Co2AgCu (P4mm)
functional: EAM (force field)
lowest q = 0 optical phonon frequency ν_opt (minus sign if imaginary): 96.26 cm^-1

NiCu4 (I4/mmm)
functional: EAM (force field)
volume: 12 Å3/atom

Sn2SeTe (P4/mmm)
functional: GGA-PBEsol
formation energy per atom: -0.3 eV per atom

Nb2Ir3Ru3 (P-3m1)
functional: vdW-DF-C09
density of states within about 0.4 eV of the Fermi energy: 0.979 states/eV per atom

triclinic Mg4CdHgSe6 (magnesium cadmium mercury selenide) (P1, no. 1)
functional: MN15-L
calculated band-gap energy: 2.2 eV

Ba2NiP2 (I4/mmm)
functional: SCAN+rVV10
remark: doubtful: the average over energy may be far from the value at the Fermi level itself, and can even change the other way
density of states within about 0.2 eV of the Fermi energy: 0.237 states/eV per atom

orthorhombic Ta2TiMoSi4 (tantalum titanium molybdenum silicide) (Pmm2, no. 25)
functional: HISS
calculated band-gap energy: 0.0 eV

monoclinic ordered Mg0.8Hg0.2S0.4Te0.6 (Cm, no. 8)
functional: MACE-MPA-0 (machine-learned potential)
lowest q = 0 optical phonon frequency ν_opt (minus sign if imaginary): 22.59 cm^-1